{"compound": "alpha-quartz SiO2", "space_group": "P3221", "system": "C on O's site next to Mg on Si's site, charge 0, spin 1, about C1 symmetry, nucleus: O with 1 C at 1.35 Å, 1 Si at 1.69 Å and 1 Mg at 2.13 Å, 1.35 Å from the atom with the most spin", "method": "r2SCAN on HSE06 geometries", "remark": "the ground state is unsure", "e²qQ/h for ¹⁷O [MHz]": -8.54, "net spin within the atom's Voronoi cell [electrons]": 0.177}
{"compound": "polar orthorhombic (Pca21) Hf₀.₅Zr₀.₅O₂ with Mg on 6.25% of the cation sites and compensating vacancies on 3.12% of the O sites", "system": "(001) film at +2% biaxial strain, one quasi-random Hf15Zr15Mg2O62 cell", "method": "r2SCAN+rVV10", "ρ [g/cc]": 7.675, "ω_eff of the polar phonons [1/cm]": 281}
{"compound": "clean C54-TiSi₂(001)", "system": "reaction MoO2(acac)2 → MoO(acac)2* + O* (with further changes of bonds; MoO2(acac)2 = bis(acetylacetonato)dioxomolybdenum), 1.57 nm² cell", "method": "RPBE//r2SCAN+rVV10", "remark": "not checked against measurements; its electronic state is in doubt; other bonds change too; the slab has a lower form", "reaction energy before product desorption, relative to the separated reactants [eV]": -3.17}
{"compound": "atomic H adsorbed on bare hexagonal La2O3(0001)", "system": "coverage 0.83 per nm²", "method": "r2SCAN+rVV10", "deformation energy of the surface [eV]": 1.23, "E_int between the deformed adsorbate and surface [eV]": -2.04, "nonlocal dispersion contribution to the adsorption energy [eV]": -0.07, "adsorption ΔZPE [eV]": 0.28, "largest harmonic wavenumber of the adsorbed species [1/cm]": 3555}
{"compound": "h-BN (monolayer, free-standing), defect: W_N", "method": "hybrid DFT (HSE06)", "remark": "the conduction band edge is a weakly bound state; such values missed their lab check", "(1+/0) defect level below the bottom of the conduction band [eV]": 4.88, "(0/1-) defect level below the bottom of the conduction band [eV]": 1.63}
{"compound": "gas-phase reaction BMe2(OMe) → BMe2 + OMe", "method": "a collision-limit estimate on r2SCAN-D4//PBE0-D3(BJ)", "remark": "not checked against measurements", "upper-bound log10 k(p→∞) at 200 °C, with k in s⁻¹": -39.4, "upper-bound log10 k(p→∞) at 300 °C, with k in s⁻¹": -29.1, "upper-bound log10 k(p→∞) at 400 °C, with k in s⁻¹": -21.9}
{"compound": "ZnInGaO4", "space_group": "R3m", "system": "Re on Ga's site", "method": "r2SCAN with HSE06 band edges", "remark": "a further charge may be stable", "most positive thermodynamically stable charge state [e]": 4, "lowest stable charge state [e]": 0.00}
{"compound": "bixbyite In2O3", "space_group": "Ia-3", "system": "Cu migration by the interstitial mechanism, path: the lowest for long-range travel, charge +2", "method": "DFT (r2SCAN)", "remark": "not checked against measurements", "activation barrier for hopping [eV]": 0.30}
{"compound": "(Y, Sb) co-doped anatase TiO₂ (1 Y_Ti + 1 Sb_Ti in 8 f.u.)", "system": "lowest arrangement found, stress-free, space group Cm, the ideal anatase cell's axes a ≤ b", "method": "DFT-LDA", "remark": "the same calculation in r2SCAN+rVV10 missed its lab check; functionals disagree on whether it's polar; the cell is polar, so this may be a frozen ferroelectric's response", "soft TO mode frequency for E ∥ a [1/cm]": 263, "soft TO mode frequency for E ∥ b [1/cm]": 41, "frequency of the soft mode polarized along c [1/cm]": 276, "soft-mode fraction of the ionic dielectric constant along a": 0.26, "Δε_soft/ε_ion along b": 0.16, "c-axis soft-mode contribution normalized to the c-axis ionic dielectric constant": 0.12}
{"compound": "interstitial O near the interface of amorphous Al2O3 on amorphous InGa3Zn2O8", "system": "2.9 Å into the amorphous Al2O3 from interface 2, bonded to 4 Al at charge +2, bonded to 3 Al at charge -2", "method": "hybrid DFT (HSE06)", "remark": "one site in one model; a metastable level; the glass itself may hold the carrier; this method missed its lab check; includes rebonding", "charge transition level above the a-InGa₃Zn₂O₈ VBM for +1 → 0, at the fixed geometry of the initial charge state [eV]": 3.15, "E_rel (q: +1 → 0, after the vertical transition) [eV]": 2.67, "offset ΔQ of the potential energy minima in the configuration coordinate diagram, +1/0 [amu^½ Å]": 9.2}
{"compound": "initially bare TiN(100), after adsorbing 1.4 H per nm²", "system": "0.71 nm² cell", "method": "r2SCAN+rVV10", "avg. Bader partial charge, added H on 1 Ti [e]": -0.53, "⟨d(H–Ti)⟩ for added H bonded to 1 Ti [angstrom]": 1.757}
{"compound": "H₂S on clean Ru(10-10)", "system": "coverage 1.09 per nm², reacted: split into S (on Ru) and 2 × H (on Ru), 2 S-H bonds opened", "method": "r2SCAN+rVV10", "remark": "this method missed its lab check; other products may be lower", "energy change on reactive adsorption of the gas-phase molecule (negative if exothermic) [eV]": -4.25}